Q: What does r2SCAN give for CsAuSb in P6₃/mmc, hexagonal?
A: The net moment is 0.08 μB/atom.

Q: What does r2SCAN give for HfZr₃Ni₂ in Fmm2, orthorhombic?
A: The net moment is 0.00 μB/atom.

Q: What does HSE06+D3 give for Na2LaBiS4 in C2?
A: The net moment is 0.00 μB/atom.

Q: What does r2SCAN give for LiMoF₄ in P1̄, triclinic?
A: The net moment is 0.00 μB/atom.

Q: What does r2SCAN give for SmMo₂Al₄ in I4/mmm, tetragonal (remark: 4f moments left out)?
A: The net moment is 0.00 μB/atom.

Q: What does r²SCAN+rVV10 give for KC5F3 in P-3?
A: The net moment is 0.00 μB/atom.

Task: estimate the r²SCAN+U result for LiTl₉Mn₃F₂₄ in R3m, rhombohedral.
Answer: net moment 0.00 μB/atom

Task: estimate the r²SCANh result for RbLiLu₂O₄ in R3̄m, rhombohedral.
Answer: net moment 0.00 μB/atom

Q: What does HSEsol give for RbMg2AlSe4 in Ama2?
A: The net moment is 0.00 μB/atom.

Task: estimate the r²SCAN+U result for FePdF5 in C2/m.
Answer: net moment 0.43 μB/atom

Q: What does r²SCAN+rVV10 give for Si₄C₁₂ClF₁₅ in P3, trigonal?
A: The net moment is 0.00 μB/atom.

Q: What does r²SCAN+rVV10 give for Cu₂PdBr₄ in C2/m, monoclinic?
A: The net moment is 0.00 μB/atom.

Q: What does r²SCAN+rVV10 give for (C4H4N2)(C2Br4) in P-1?
A: The net moment is 0.00 μB/atom.

Task: estimate the r2SCAN result for YCrSe₃ in Pnma, orthorhombic.
Answer: net moment 0.60 μB/atom

Q: What does r²SCAN+U give for Li₄Mn₃O₈ in F222, orthorhombic?
A: The net moment is 0.60 μB/atom.

Task: estimate the r²SCAN+U result for CuCdFe₄O₈ in Cm, monoclinic.
Answer: net moment 0.79 μB/atom